BaSrCoUO6 (P-1)
functional: r2SCAN+U, without spin-orbit coupling, averaged at 300 K, over all directions
mean hole mass: 1.88 mₑ

inverse spinel magnesium gallium oxide (Imma), hydrogen interstitial
functional: the study of a defect in HSE06 (with r2SCAN's lattice and size correction)
defect's donor level by HSE06, below the conduction-band bottom: 0.30 eV
defect's acceptor level by HSE06, above the valence-band top: 4.25 eV
defect's deepest level by HSE06, from the nearer band edge: 0.30 eV
formation energy of interstitial H⁺ at the valence-band top, from H2 gas, by HSE06: -1.74 eV

Li₇BiS₂ (I4/mmm)
functional: r2SCAN+rVV10
shear modulus: 31 GPa
Young's modulus: 73 GPa

IrGeAs (Pmn2₁)
functional: r2SCAN
density: 11.03 g/cm³
energy above competing phases: 6 meV/atom
cohesive energy: 5.03 eV/atom

Nb2S (P63/mmc)
functional: r2SCAN+D4
formation energy: -0.67 eV per atom

Bi₃Al₅O₁₂ (Ia3̄d)
functional: a learned potential, on slabs that it relaxed and DFT didn't
mean surface energy of the equilibrium shape, from slabs that a learned potential relaxed and DFT didn't: 1.36 J/m²
share of the equilibrium shape on its main form of face, from slabs that a learned potential relaxed and DFT didn't: 88 %
flatness of the equilibrium shape, from slabs that a learned potential relaxed and DFT didn't: 1
elongation of the equilibrium shape, from slabs that a learned potential relaxed and DFT didn't: 1
sphericity of the equilibrium shape, from slabs that a learned potential relaxed and DFT didn't: 0.97

ordered CdSb₀.₁₂₅As₁.₈₇₅ (C2), spin-paired calculation
functional: r2SCAN+rVV10
formation energy: -0.12 eV per atom

AgBi₂NbTe₂O₁₀(1 0 0) (P1̄)
functional: r2SCAN
ionization energy: 5.15 eV

BaRuO₃ (barium ruthenium trioxide) (P321)
functional: r2SCAN
formation energy: -2.03 eV per atom

ErPt (P6₃/mmc)
functional: r2SCAN
formation energy: -1.39 eV per atom
experimental value: ErPt (phase not stated): formation enthalpy = -237 kJ/mol (298 K, high temperature calorimetry)

AcNiC₂ (P4/nmm)
functional: r2SCAN
volume: 14.5 Å³ per atom

Sr₂YNbO₆ (strontium yttrium niobate) (P2₁/c)
functional: PBEsol
magnetic moment: 0.00 μB per atom